Computed values

Calculations on ordered Ba0.5Sr0.5TiO3 (space group Cm) (under uniaxial strain of -0.5% in the [100] direction) with DFT (PBEsol) yield a d_max from Sr to its first coordination shell of 2.862 angstrom.
With DFT (PBE), we obtain for SrPbHf2O6 (space group Pmm2) (biaxially strained by -1.5% in the (001) plane) a d_max from Sr to its first coordination shell of 3.224 angstrom and a strain perpendicular to the (001) plane of 1.503 %.
With DFT (PBEsol), we obtain for SrRuO3 (space group Imma) a d_max from Sr to its first coordination shell of 2.552 angstrom.
With DFT (PBE), we obtain for SrTaNb2C6 (space group Cm) (-2.4% biaxial strain in the (010) plane) a d_max from Sr to its first coordination shell of 2.774 angstrom and a strain perpendicular to the (010) plane of 2.490 %.
Calculations on ordered Ba0.5Sr0.5ZrO3 (space group Amm2) with DFT (PBEsol) yield a d_max from Sr to its first coordination shell of 3.205 angstrom.
Calculations on SrPSe3 (space group P21/c) (biaxially strained by +1.5% in the (001) plane) with DFT (PBE) yield a d_max from Sr to its first coordination shell of 3.365 angstrom and a strain perpendicular to the (001) plane of -1.393 %.
With DFT (PBE), we obtain for SrAg2Hg (space group Cmcm) (under uniaxial strain of +2.4% in the [001] direction) a d_max from Sr to its first coordination shell of 4.217 angstrom and a ⟨ε_⊥⟩ of -0.896 %.
Calculations on ordered Ba0.5Sr0.5RuO3 (space group Amm2) (under uniaxial strain of +3% in the [100] direction) with DFT (PBE) yield a d_max from Sr to its first coordination shell of 2.656 angstrom and a ⟨ε_⊥⟩ of -0.939 %.
Calculations on SrTiNi2Zn (space group Amm2) with DFT (r2SCAN) yield a d_max from Sr to its first coordination shell of 3.371 angstrom.
With DFT (r2SCAN), we obtain for ordered Cs0.5Rb0.5SrCl3 (space group Amm2) (biaxially strained by -0.5% in the (001) plane) a d_max from Sr to its first coordination shell of 2.923 angstrom and a strain perpendicular to the (001) plane of 0.783 %.
Calculations on ordered Ba0.75Sr0.25MoO4 (space group P1) (biaxially strained by +1.5% in the (010) plane) with DFT (r2SCAN) yield a d_max from Sr to its first coordination shell of 2.708 angstrom and a strain perpendicular to the (010) plane of -1.350 %.
Calculations on Sr2HfRuO6 (space group C2/m) (biaxially strained by +1% in the (001) plane) with DFT (PBE) yield a d_max from Sr to its first coordination shell of 3.135 angstrom and a strain perpendicular to the (001) plane of -0.896 %.
With DFT (PBEsol), we obtain for SrInGe (space group Pnma) (under uniaxial strain of +1% in the [100] direction) a d_max from Sr to its first coordination shell of 3.775 angstrom and a ⟨ε_⊥⟩ of -0.188 %.
With DFT (PBE), we obtain for SrAl2HfO6 (space group Imm2) (-1.6% biaxial strain in the (001) plane) a d_max from Sr to its first coordination shell of 2.501 angstrom and a strain perpendicular to the (001) plane of 0.894 %.
With DFT (PBE), we obtain for Sr2Bi2O4BrCl (space group Amm2) (-0.75% biaxial strain in the (001) plane) a d_max from Sr to its first coordination shell of 2.498 angstrom and a strain perpendicular to the (001) plane of 0.583 %.
Calculations on Sr2Sn2As3Cl3 (space group Cm) (biaxially strained by -0.75% in the (100) plane) with rev-vdW-DF2 yield a d_max from Sr to its first coordination shell of 3.294 angstrom and a strain perpendicular to the (100) plane of 0.679 %.